Computed values

With PBEsol at r2SCAN's lattice, we obtain for Sc replacing Mg complexed with interstitial H in MgO (0 charge state, C_3v configuration) a H–Sc bond length at the defect of 1.719 Å.

Calculations on F replacing O complexed with interstitial H in cubic Sc2O3 (defect charge -1, C1 point symmetry) with PBEsol at r2SCAN's lattice yield a shortest H–Sc bond length at the defect (80-site supercell, single k-point) of 1.970 Å and a shortest F–Sc bond length at the defect (80-site supercell, single k-point) of 2.181 Å.